Calculated properties

Cr3Si-type Nb₃Rh, Hf at the Nb position (Hf_Nb), on 1 of 24 sublattice sites; r2SCAN+SOC; density of states within about 0.4 eV of the Fermi level 0.781 states/eV per atom
VMo₂ (space group I4/mmm), neutral H interstitial (Hᵢ), 27-site supercell; r²SCAN; density of states within about 0.4 eV of the Fermi level 0.515 states/eV per atom
Sb2AsS2 (space group C2/m), Al substituting for S (3-fold site), 12.5% Al; rVV10; density of states within about 0.4 eV of the Fermi level 0.233 states/eV per atom
MnPt2Ag (space group P4/mmm); r2SCAN+rVV10; density of states within about 0.4 eV of the Fermi level 0.475 states/eV per atom; largest spin moment on one atom 4.080 μB
Fr₂WOCl₅ (space group I4mm), S at the O position (S_O), on 1 of 4 sublattice sites; r2SCAN+rVV10; density of states within about 0.4 eV of the Fermi level 0.315 states/eV per atom
Ag2In5 (space group I4/mmm); LDA; density of states within about 0.4 eV of the Fermi level 0.397 states/eV per atom
Zr₁₀Si₇ (space group P3̄1m), As at the Si position (As_Si) (6-fold site), on 1 of 21 sublattice sites; BEEF-vdW; density of states within about 0.4 eV of the Fermi level 0.598 states/eV per atom
SrPdSb (space group P63/mmc), neutral Sb interstitial, 24-atom cell; PBEsol (remark: doubtful); density of states within about 0.4 eV of the Fermi level 0.383 states/eV per atom
CaLa₂CoBi (space group P4/mmm), neutral Bi self-interstitial (Biᵢ), 30-site supercell; r²SCAN; density of states within about 0.4 eV of the Fermi level 0.574 states/eV per atom
YbAgO₂ (space group R3̄m), neutral Yb vacancy (V_Yb), 28-site supercell; r2SCAN+D3(BJ); density of states within about 0.4 eV of the Fermi level 1.899 states/eV per atom
TiNiSi₄ (space group C2/m), neutral Si vacancy (V_Si) (next to 4 Ni and 6 Si), 36-site supercell; LDA; density of states within about 0.4 eV of the Fermi level 0.362 states/eV per atom
BaZnSn (space group Cmcm); PBEsol; density of states within about 0.4 eV of the Fermi level 0.406 states/eV per atom